DFT results

| Crystal | Space group | Method | Formation energy [eV per atom] |
|---|---|---|---|
| SbTeAt | P3m1 | r²SCAN+rVV10 | -0.20 |